Calculated properties

Compound	Space group	System	Method	E_vac − E_F [eV]
Ta2NbC3	I4/mmm	(001) surface, 13.5 Å film	PBE	3.72
TaVN2	Imm2	(100) surface, 7.1 Å film	PBE	3.85